First-principles data

With PBEsol ΔSCF on r²SCAN+rVV10 geometries, we obtain for a surface Hf atom (bonded to 5 O and F, and to Cl of the adsorbate; 3.4 Å below the adsorbate-free surface's top heavy atom) beside intact adsorbed AlCl3 on amorphous HfO2 with 6.7 F per nm² (coverage 0.84 per nm²) (remark: its lab check passed, but had no case like this; one small patch, and a learned potential made the glass; the surface is metastable, as it has a lower form; its calibration, in a metal, may not carry over; less sure for a transition metal in a compound) a BE(Hf 4f7/2) relative to E_vac of the surface prior to adsorption (single-line experimental calibration) of 22.12 eV.